{"compound": "alpha-aluminum orthoarsenate", "method": "PBEsol", "enthalpy of formation [eV atom⁻¹]": -1.96, "measured": "formation enthalpy -1431.1 kJ/mol (298.15 K)"}